DFT results

- HfN4ScZr2 [No. 166]: DFT-r2SCAN average volume per atom 11.8 A^3/atom
- SiV2W [No. 131]: DFT-r2SCAN formation enthalpy -0.42 eV/atom
- Cs2S9Sc6 [No. 162]: r2SCAN+rVV10 average volume per atom 23.9 A^3/atom
- Ni3Pt7 [No. 12]: DFT-r2SCAN mass per unit volume 18.15 g/cc, decomposition energy ΔEd (compound minus competing phases) 22 meV atom⁻¹, cohesive energy 5.47 eV/atom, DOS at EF 0.99 per eV per atom
- BaCa4Te5 [No. 194]: r2SCAN+rVV10 average volume per atom 33.9 A^3/atom
- Ge4Ra3Se [No. 140]: r2SCANh formation enthalpy -1.01 eV/atom
- Ca6Mn5O18Ti [No. 14]: r2SCAN+U (remark: the magnetic order is undecided) net spin moment 0.00 μB/atom
- Ir2Nb [No. 124]: r2SCAN+rVV10 mass per unit volume 16.63 g/cc, decomposition energy ΔEd (compound minus competing phases) 478 meV atom⁻¹, cohesive energy 7.49 eV/atom, DOS at EF 0.94 per eV per atom
- BiHf2 [No. 194]: DFT-PBEsol formation enthalpy -0.09 eV/atom
- K3NbS3Te [No. 62]: r2SCAN+rVV10 net spin moment 0.00 μB/atom
- cadmium metaarsenate [No. 162]: DFT-HSE06 theoretical Eg^dir 4.64 eV, theoretical Eg (with SOC) 4.20 eV
- FeTeZr [No. 216]: r2SCAN+rVV10 net spin moment 0.00 μB/atom
- Pd6Se [No. 123]: DFT-r2SCAN net spin moment 0.00 μB/atom
- CdHgSeTe [No. 24]: the study of doping limits (r2SCAN+rVV10, against HSE06's band edges) p-type pinning energy relative to the VBM -0.19 eV, EC − EF at the n-type doping limit -0.57 eV
- IrNi3Y3 [No. 148]: DFT-r2SCAN net spin moment 0.00 μB/atom
- Bi4Mn2Ni2Rh [No. 84]: DFT-r2SCAN mass per unit volume 9.89 g/cc, decomposition energy ΔEd (compound minus competing phases) 169 meV atom⁻¹, cohesive energy 3.41 eV/atom, DOS at EF 0.59 per eV per atom
- Cl4MgNa2 [No. 55]: r2SCAN+rVV10 average volume per atom 21.7 A^3/atom
- nitronium nitrate (nitric anhydride) [No. 194]: r2SCAN+rVV10 net spin moment 0.00 μB/atom
- Zn11Mn6Fe6O32 [C2/m]: r2SCAN+U (remark: the magnetic order is undecided) max. atomic moment 3.98 μB, saturation magnetization 0.20 T, ferromagnetic stabilization energy relative to the lowest competing magnetic order -5 meV per magnetic atom
- Ca3Mg22ScY3 [No. 160]: DFT-r2SCAN formation enthalpy -0.05 eV/atom
- Ir4Sb3Sn(001) surface [No. 59], slab: large: RPBE RPBE adsorption energy of H -0.36 eV, RPBE adsorption energy of S -0.24 eV, difference in energy of adsorption (H minus S) at the GGA-RPBE level -0.12 eV
- Sb8Se8Ta41 [No. 5]: DFT-r2SCAN theoretical E_gap 0.00 eV
- MoRh2 [No. 63]: DFT-r2SCAN theoretical E_gap 0.00 eV; vs expt.: MoRh2 (ε, hexagonal, P63/mmc): band gap = 0 eV (a metal, no gap)
- PtAg2 [Cmcm], (010) surface: r2SCAN+rVV10 electron work function 4.81 eV
- GeLi2Pd4Si(112) surface [No. 123]: DFT-r2SCAN (remark: on (112), C next to Pd, O to Li and Si) activation barrier Ea for dissociative adsorption of CO2(g) calculated with the r2SCAN functional 0.06 eV, activation barrier Ea for CO2(ads) dissociation calculated with the r2SCAN functional 0.59 eV, transition-state energy ETS for dissociative adsorption of CO2 (r²SCAN) 0.06 eV
- BaLa2ZnTeSe4 [I4/mcm]: DFT-HSE06 theoretical E_gap 1.24 eV
- S3ScY [No. 70]: evGW0 theoretical E_gap 2.93 eV
- HfCoSn [F-43m]: DFT-r2SCAN shear modulus of elasticity 58 GPa, Young modulus 151 GPa
- CuNa2SbSe4(301) surface [No. 82]: DFT-r2SCAN (remark: perhaps lowered by a distortion) E_surf 0.25 J/m^2
- Au2CuTi3 [No. 11]: DFT-r2SCAN formation enthalpy -0.36 eV/atom
- InIrP4Si3(010) surface [No. 1]: DFT-r2SCAN E_surf 1.15 J/m^2
- CuO4Tc [No. 88]: r2SCAN+U average volume per atom 13.5 A^3/atom